| compound | symmetry | theory | result |
|---|---|---|---|
| MgGa2GeN4 | I-42m | r2SCAN+rVV10 | ρ_calc 5.30 g cm⁻³; energy above the convex hull of competing phases 24 meV per atom; cohesive energy 4.62 eV per atom |
| hexagonal Pd₂SbPo | No. 187 | r2SCAN+rVV10 | ρ_calc 10.32 g cm⁻³; cohesive energy 3.88 eV per atom; total DOS at the Fermi energy 0.46 per eV per atom |
| Ti5Cu3 | P4/mmm | r²SCAN | ρ_calc 5.95 g cm⁻³; energy above the convex hull of competing phases 23 meV per atom; cohesive energy 4.49 eV per atom; total DOS at the Fermi energy 0.65 per eV per atom |
| monoclinic PdIrO₄ | No. 10 | r²SCAN | ρ_calc 9.39 g cm⁻³; energy above the convex hull of competing phases -20 meV per atom; cohesive energy 4.48 eV per atom; total DOS at the Fermi energy 0.12 per eV per atom |